First-principles data

## BiCO₂I₃ (R32)
r²SCAN+rVV10 results
density: 4.71 g/cm³
energy above competing phases: 149 meV/atom
cohesive energy: 3.64 eV/atom

## LiNbB₄ (Pmmm)
DFT (PBE) results
density: 4.46 g/cm³
energy above competing phases: 23 meV/atom
cohesive energy: 6.05 eV/atom
states at Fermi level: 0.25 per eV per atom

## ThOSe (P4/nmm), temperature: 300
Boltzmann equation in PET-MAD, on a structure that the potential relaxed and DFT didn't results
share of the lattice thermal conductivity that is tunnelling between modes at 300 K by the Boltzmann equation in a learned potential: 1 %
share of the heat-carrying phonons' scattering that is by four-phonon collisions at 300 K by the Boltzmann equation in a learned potential: 6 %
free path beyond which half of the heat is carried at 300 K by the Boltzmann equation in a learned potential: 16.4 nm

## BaSn₂Te₂S (Pm)
r2SCAN meta-GGA results
volume: 33.6 Å³/atom

## Ti3VC4 (Pm-3m)
r2SCAN meta-GGA results
net moment: 0.00 μB/atom

## Y₃Ir₃SiP₂ (P6̄2m)
DFT (PBEsol) results
resistivity at 300 K of a square wire 8 nm wide: 17.6 μΩ cm

## ThCo₂B₂ (I4/mmm)
DFT (PBEsol) results
phonon-limited resistivity at 300 K along the best direction: 6.09 μΩ cm
ratio of the highest to the lowest resistivity by direction: 3.20
phonon-limited resistivity at 77 K by Ziman's formula: 1.56 μΩ cm
rise of the phonon-limited resistivity with temperature at 300 K: 0.403 % per K
Drude lifetime of the electrons at 300 K: 23.5 fs
plasma energy in PBEsol: 4.30 eV

## Ta₂AuN (P6̄m2)
r2SCAN meta-GGA results
energy of formation: -0.64 eV/atom

## CsI₂Br (Cmc2₁)
r²SCAN+rVV10 results
volume: 45.2 Å³/atom

## Tl₂MoO₂F₄ (Cm)
r2SCAN meta-GGA results
energy of formation: -2.27 eV/atom

## NaYGeS₄ (P2₁)
r2SCAN meta-GGA results
density: 3.06 g/cm³
energy above competing phases: 24 meV/atom
cohesive energy: 4.35 eV/atom

## Cs₂SrTa₂O₇ (C2/c)
r2SCAN meta-GGA results
static permittivity: 8.1